Simulation summary

- Nb₂Se₃(101̄)/SrCO₃(101) contact: r²SCAN+rVV10 with HSE06 band edges (remark: this method failed a lab check: a barrier's change between two metals on one substrate) electron barrier 3.81 eV, hole barrier 2.59 eV